Simulation summary

Task: estimate the DFT (r2SCAN) result for RuBiAs [#14].
Answer: states at Fermi level with spin-orbit coupling 0.49 per eV per atom

Task: estimate the DFT (r2SCAN) result for Fe2PtAu [#123].
Answer: states at Fermi level with spin-orbit coupling 0.63 per eV per atom

Q: What does r2SCAN+rVV10 give for La8Ir3PtTe4 [#166]?
A: The states at Fermi level with spin-orbit coupling is 0.82 per eV per atom.

Task: estimate the DFT (r2SCAN) result for Ti6MoIr5 [#65].
Answer: states at Fermi level with spin-orbit coupling 0.62 per eV per atom

Task: estimate the DFT (r2SCAN) result for IrIn3Sn [C2/m].
Answer: states at Fermi level with spin-orbit coupling 0.49 per eV per atom

Q: What does DFT (r2SCAN) give for SrMgPt [#189]?
A: The states at Fermi level with spin-orbit coupling is 0.33 per eV per atom.

Q: What does DFT (r2SCAN) give for CsCl-type HfPd?
A: The states at Fermi level with spin-orbit coupling is 0.79 per eV per atom.

Q: What does DFT (r2SCAN) give for NiIr4Ga5 [#123]?
A: The states at Fermi level with spin-orbit coupling is 0.34 per eV per atom.

Task: estimate the DFT (r2SCAN) result for LaPt3In2 [#62].
Answer: states at Fermi level with spin-orbit coupling 0.34 per eV per atom

Task: estimate the DFT (r2SCAN) result for La2Ir3PdGa4 [#115].
Answer: states at Fermi level with spin-orbit coupling 0.58 per eV per atom

Task: estimate the DFT (r2SCAN) result for ScHfMn4 [#216].
Answer: states at Fermi level with spin-orbit coupling 0.63 per eV per atom and cohesive energy with spin-orbit coupling 3.95 eV/atom

Q: What does DFT (r2SCAN) give for HfRh6Ga5 [#65]?
A: The states at Fermi level with spin-orbit coupling is 0.27 per eV per atom.

Q: What does DFT (r2SCAN) give for Pt2GaAl3 [#26]?
A: The states at Fermi level with spin-orbit coupling is 0.30 per eV per atom.

Task: estimate the DFT (r2SCAN) result for SrRh6GeSb3 [#187].
Answer: states at Fermi level with spin-orbit coupling 0.44 per eV per atom

Task: estimate the DFT (r2SCAN) result for EuIrSiN [P4/nmm].
Answer: states at Fermi level with spin-orbit coupling 0.86 per eV per atom

Task: estimate the DFT (r2SCAN) result for Hf3MnB7 [Cmcm].
Answer: states at Fermi level with spin-orbit coupling 0.20 per eV per atom and cohesive energy with spin-orbit coupling 6.75 eV/atom

Q: What does DFT (r2SCAN) give for Cu2ZrTe2S [C2/m]?
A: The states at Fermi level with spin-orbit coupling is 0.04 per eV per atom.

Q: What does DFT (r2SCAN) give for CeIrSi3 [#107]?
A: The states at Fermi level with spin-orbit coupling is 0.34 per eV per atom.

Task: estimate the DFT (r2SCAN) result for Mg3Au3Al2 [P63/mcm].
Answer: states at Fermi level with spin-orbit coupling 0.29 per eV per atom

Q: What does DFT (r2SCAN) give for Na4Mn3USe8 [#166]?
A: The states at Fermi level with spin-orbit coupling is 0.15 per eV per atom.

Q: What does DFT (r2SCAN) give for LaAu2AlSi [#129]?
A: The states at Fermi level with spin-orbit coupling is 0.36 per eV per atom.

Q: What does DFT (r2SCAN) give for Sc3PtAu2In3 [P-62m]?
A: The states at Fermi level with spin-orbit coupling is 0.36 per eV per atom.

Task: estimate the DFT (r2SCAN) result for MnAuZn [I4mm].
Answer: states at Fermi level with spin-orbit coupling 0.23 per eV per atom

Task: estimate the DFT (r2SCAN) result for ScPd12Bi3 [#123].
Answer: states at Fermi level with spin-orbit coupling 0.51 per eV per atom

Q: What does DFT (r2SCAN) give for HfFeRuGa [#119]?
A: The states at Fermi level with spin-orbit coupling is 0.18 per eV per atom.

Task: estimate the DFT (r2SCAN) result for ScPt5Ge [#123].
Answer: states at Fermi level with spin-orbit coupling 0.33 per eV per atom

Q: What does r2SCAN+rVV10 give for AgNTe2 [#65]?
A: The states at Fermi level with spin-orbit coupling is 0.33 per eV per atom.

Task: estimate the DFT (r2SCAN) result for SrCa3Pt8 [#160].
Answer: states at Fermi level with spin-orbit coupling 0.66 per eV per atom

Q: What does DFT (r2SCAN) give for La2Pt4AuGa3 [#115]?
A: The states at Fermi level with spin-orbit coupling is 0.36 per eV per atom.

Q: What does DFT (r2SCAN) give for PdAu6Zn5 [Cmmm]?
A: The states at Fermi level with spin-orbit coupling is 0.29 per eV per atom.

Q: What does DFT (r2SCAN) give for PrNi5Sn [P63/mmc] (remark: 4f levels left out)?
A: The states at Fermi level with spin-orbit coupling is 0.68 per eV per atom.

Task: estimate the DFT (r2SCAN) result for NiAu5Ga4 [C2/m].
Answer: states at Fermi level with spin-orbit coupling 0.36 per eV per atom